PBEsol gives Fe2Pt2PdNi3 (Pmm2) a D(E) averaged from about 0.2 eV below to about 0.2 eV above EF of 0.867 states/eV per atom, a spin polarization P close to the Fermi level of -56.14 % and a highest spin magnetic moment among all atomic sites of 3.052 μB.